DFT-r2SCAN predicts that In$_{2}$Au$_{4}$BiSb (space group Amm2) (+1.6% strain along [010], no Poisson relaxation) (remark: doubtful) has an E(ε) − E(0) of 1.756 meV per atom.

DFT-PBEsol predicts that AlMo (space group C2/m) has a ΔH$_{f}$ of -0.13 eV per atom.